First-principles data

HSE06 predicts that Ag$_{2}$Au$_{4}$Ga$_{3}$Al$_{3}$O$_{12}$ (space group C2/m) (ISPIN = 1) has a theoretical band gap of 1.83 eV.
r2SCAN predicts that the (331) surface of CoN (space group F-43m) has a surface energy of 1.51 J/m².
r2SCAN gives BeGeN2 (space group P21) (temperature: 300, carriers: holes, doping: 18) a longitudinal modulus, as AMSET was given it of 420 GPa.
r2SCAN predicts that Cu$_{5}$Sn$_{4}$ (space group C2) has a density of 8.33 g/cm³, an energy above competing phases of 37 meV/atom, a cohesive energy of 3.58 eV/atom and a states at Fermi level of 0.33 per eV per atom.